compound; symmetry; system; theory; result
Ni2FePt2Si2; C2/m; -; DFT (PBEsol); B0 209 GPa
NiSi; Pmmn; substitutional Sb impurity at the Si site, 1 in 16; DFT (LDA); DOS near EF (about ±0.4 eV) 0.348 states/eV per atom
GaBa4; I4/m; -; PET-MAD-S 1.6 (machine-learned potential); formation enthalpy -0.19 eV/atom
InZn2Sb2(11-20) slab; P-3m1; 6.5 Å film; DFT (r2SCAN); DOS near EF (about ±0.2 eV) 0.349 states/eV per atom